Sn substituting for Zn near the a-Al2O3/a-InGaZn4O7 interface, 1.4 Å from interface 2 in a-InGaZn4O7, coordinated by 4 O; TASK (remark: one site in one model; a metastable level in HSE06; the glass itself may hold the carrier; includes a wider rearrangement of the stack; not converged with the cell's size; the same calculation in HSE06 missed its lab check); (+2/+1) charge transition level above the VBM of amorphous InGaZn4O7: 2.03 eV
C substituting for O near the a-HfO2/a-InGaZn4O7 interface, z = 6.2 Å into amorphous InGaZn4O7, with z = 0 at interface 1; HSE06 (remark: one site in one model; one charge is only metastable; the glass itself may hold the carrier; includes a wider rearrangement of the stack; an unsure charge correction; this method missed its lab check); (+6/+4) charge transition level above the VBM of amorphous InGaZn4O7: 2.94 eV